| Compound | Symmetry | Case | Functional | Remark | Surface formation energy [J/m²] |
|---|---|---|---|---|---|
| Ti<sub>3</sub>Co<sub>4</sub>Be<sub>7</sub>Si | No. 225 | (110) slab, nonmagnetic calculation | r²SCAN | - | 2.65 |
| Cs6TlPb5Br18 | P-1 | (210) surface | r2SCAN+rVV10 | perhaps lowered by a distortion | 0.22 |
| Zr4CdAl3C5Bi2 | P-6m2 | (0001) surface | r²SCAN | - | 0.08 |
| TiMnCo | No. 63 | (130) slab | r²SCAN | - | 2.38 |
| Na<sub>2</sub>As<sub>7</sub>Te<sub>12</sub> | No. 12 | (001) slab | r²SCAN | - | 0.06 |
| Ti4CoBe3 | R-3m | (11-23) surface | r²SCAN | - | 2.52 |
| HfTa2C2 | Fddd | (012) surface | r²SCAN | - | 2.50 |
| Hf<sub>2</sub>ZrTa<sub>2</sub>FeOs<sub>6</sub>Ir<sub>3</sub>Al<sub>5</sub> | No. 1 | (201) slab, nonmagnetic calculation | r²SCAN | may be polar | 3.08 |
| Hf3C2S2 | R-3m | (0001) surface | r²SCAN | - | 0.06 |
| LiBa<sub>24</sub>Sb<sub>6</sub>I<sub>29</sub> | No. 12 | (100) slab | r²SCAN | - | 0.09 |
| Ti<sub>2</sub>Re<sub>3</sub>Al | No. 194 | (10-12) slab | r²SCAN | - | 2.81 |
| Zr2W3Re | R-3m | (12-32) surface | r²SCAN | - | 3.29 |
| Mn<sub>2</sub>Co<sub>3</sub>Ni | No. 65 | (021) slab | r²SCAN | - | 2.40 |
| SnIrBr<sub>5</sub> | No. 4 | (100) slab | r²SCAN | - | 0.03 |
| Ca7Zn16GeSb16 | C2/m | (121) surface | r²SCAN | - | 0.47 |
| zinc-blende cadmium(II) selenide | No. 216 | (331) slab | r²SCAN | may be polar | 0.53 |